Calculated properties

At the DFT (PBEsol) level, a Hf-for-Zr substitution in InRhZrMg [No. 216] (1-in-16 replacement) shows a substitutional energy of 0.25 eV.
According to DFT (PBEsol), Ga6PdRu5 [No. 71] has a ΔH_f of -0.40 eV/atom.
At the r2SCAN meta-GGA level, a Zr-for-Nb substitution (next to 4 Nb and 8 Pt) in Pt3RhNb4 [No. 123] (1-in-16 replacement) shows a density of states within about 0.4 eV of the Fermi energy of 0.660 states/eV per atom.
At the DFT-LDA level, an atomically thin sheet of SnFBr [No. 11] (1 ML) shows a computed band-gap energy of 2.83 eV.
At the r2SCAN meta-GGA level, a neutral Sr-site vacancy (23-fold site) in VSr3Si2O8 [No. 164] (42 atoms/cell) shows a maximum host-atom displacement of 0.468 Å.
According to HSE06 hybrid DFT, a (10-10)-oriented surface of ScLaP2 [No. 166] (11.5 Å thin film) (remark: doubtful: it includes the strain energy of another functional's geometry) has a surface energy σ of 1.65 J m-2.
At the SevenNet-l3i5 (machine-learned potential) level, Zn8Se3Te5 [Cm] shows a VRH shear modulus G of 19.47 GPa, an aggregate Young's modulus Y (VRH) of 51.42 GPa and a ν_H of 0.321.
At the r2SCAN meta-GGA level, a neutral Rh-on-Al antisite defect in AlRh2W [No. 123] (32 atoms/cell) shows a density of states within about 0.4 eV of the Fermi energy of 0.473 states/eV per atom.
According to HSE06 hybrid DFT, PdBa2O3 [No. 71] has a computed band-gap energy of 1.69 eV.
According to HISS, the (110) surface of Cs2NaTiF6 [Fm-3m] (6.2 Å film) has a largest on-site spin moment of 0.770 Bohr magnetons.
At the DFT (PBEsol) level, CoFeMn14 [No. 123] (remark: doubtful) shows a spin polarization around the Fermi energy of -6.10 % and a largest on-site spin moment of 1.423 Bohr magnetons.
According to r2SCAN meta-GGA, an Ag-for-Au substitution in Au3FrSe2 [No. 164] (1-in-18 replacement) has a unit cell dimension a of 6.466 Å, a lattice constant c of 5.403 Å, a ⟨d_NN⟩ (dopant site, 2-fold coordination) of 2.513 Å and an atomic volume change ΔΩ/Ω_0 of 0.083 %.
At the HSE12s level, a neutral Sc-on-Ba antisite defect (site 2 of 2) in Fe2ScBa3O9 [No. 164] (30 atoms/cell) shows a total spin moment per cell of 15 Bohr magnetons and a largest on-site spin moment of 4.202 Bohr magnetons.
According to PET-MAD-S 1.6 (machine-learned potential), Al3AuY3Ge2 [No. 189] has a B_0 of 84 GPa.
At the AM05 level, an As-for-P substitution (3-fold site) in NiVP [No. 189] (1-in-9 replacement) (remark: doubtful: it includes the strain energy of another functional's geometry) shows a substitutional energy of 1.23 eV.
According to DFT (PBEsol), a Co-for-Rh substitution (12-fold site) in Rh3YP [No. 107] (1-in-15 replacement) has a substitutional energy of 0.64 eV.
At the r2SCAN meta-GGA level, Ni9Hf2Y [No. 12] shows a density of states within about 0.4 eV of the Fermi energy of 0.933 states/eV per atom.
According to HSE06 hybrid DFT, the neutral Ti self-interstitial in MoTi2C2Si [No. 187] (48-atom supercell, elemental reference states) (remark: doubtful: it includes the strain energy of another functional's geometry) has a formation enthalpy of 0.60 eV.
At the DFT (PBEsol) level, Sn substituting for Si (site 6 of 6) in Si2CGe [Pmm2] (1 in 24) shows a substitutional energy of 1.19 eV.
At the r2SCAN meta-GGA level, a P-for-Be substitution in zinc-blende beryllium selenide (1-in-27 replacement) shows a total spin moment per cell of 1 Bohr magnetons and a largest on-site spin moment of 0.385 Bohr magnetons.
According to rVV10, a Cr-for-W substitution (site 1 of 2) in MoTiW2Te8 [No. 156] (1-in-6 replacement) has a density of states within about 0.4 eV of the Fermi energy of 0.324 states/eV per atom, a spin polarization around the Fermi energy of -5.09 %, a total spin moment per cell of 0.102 Bohr magnetons and a largest on-site spin moment of 1.101 Bohr magnetons.
According to v2-sregTM, a (001)-oriented surface of Ag4CaP2 [No. 136] (6.1 Å thin film) has an E_vac − E_F of 4.58 eV.
According to SG4, a Sn-for-Bi substitution (site 1 of 2) in Bi2IrLiO6 [No. 146] (1-in-8 replacement) has a density of states within about 0.4 eV of the Fermi energy of 0.433 states/eV per atom.
At the r2SCAN meta-GGA level, Cu4SiGe [No. 74] shows a computed band-gap energy of 0.00 eV.
At the HSE06 hybrid DFT level, a neutral Li-on-K antisite in KLiMgO2 [C2/m] (30-atom cell, from the pure elements) (remark: doubtful: it includes the strain energy of another functional's geometry) shows a formation enthalpy of -0.31 eV.
At the WC level, a (100)-oriented surface of LaBa4O5 [No. 79] (4.3 Å thin film) (remark: doubtful: it includes the strain energy of another functional's geometry) shows a surface energy σ of 0.79 J m-2.
At the r2SCAN meta-GGA level, neutral H at an interstitial site in InSc6N7 [No. 148] (28 atoms/cell) shows a maximum host-atom displacement of 0.137 Å.
According to PBEsol+DMFT, CuZn2P2O8 [P-1] has a maximum PM-phase persistent d-shell moment of 0.869 Bohr magnetons and a maximum instantaneous local moment of a d shell of 0.941 Bohr magnetons.
At the DFT-LDA level, a neutral Ag interstitial in NaAgO [Cmme] (24-atom cell) shows a computed largest spacing between adjacent energy levels near the Fermi level of 0.602 eV and a computed occupied-unoccupied gap of 0.000 eV.
According to DFT (PBEsol), Ir2B3 [No. 194] has a ΔH_f of -0.16 eV/atom.
At the EV93 level, In2Al3P3As2 [Imm2] shows an average high-frequency dielectric constant of 8.684 and a zero-frequency electronic refractive index (directional average) of 2.947.
According to r2SCAN meta-GGA, Fe substituting for Pt in ZrPtIn5 [P4/mmm] (1 in 4) has a unit cell dimension a of 4.592 Å, a lattice constant c of 7.321 Å, a ⟨d_NN⟩ (dopant site, 8-fold coordination) of 2.699 Å and an atomic volume change ΔΩ/Ω_0 of -0.628 %.